{"compound": "Ca3ZrTa3N8", "space_group": "R-3m, no. 166", "system": "neutral tantalum vacancy defect, 30-atom supercell", "method": "r2SCAN+SOC", "density of states within about 0.4 eV of the Fermi level [states/eV per atom]": 0.305}
{"compound": "Mn2Fe3Pt2Ni3", "space_group": "P4mm", "system": "Au substituting for Ni (site 2 of 3), 8.33% Au", "method": "DFT-r2SCAN", "remark": "not the ground state", "lattice constant a [Å]": 2.732, "lattice constant c [Å]": 17.44, "mean distance from the doped site to its 12 nearest neighbours [Å]": 2.672, "change in volume per atom [%]": 1.249}
{"compound": "RbTlAu2I4(010) surface", "space_group": "I222, no. 23", "system": "4.3 Å thick", "method": "DFT-HSE06", "ionization energy [eV]": 6.3}
{"compound": "Ni7Si", "space_group": "Fm-3m, no. 225", "system": "germanium dopant on a silicon site, site fraction 1/4", "method": "DFT-r2SCAN", "remark": "doubtful", "substitution energy [eV]": 0.7}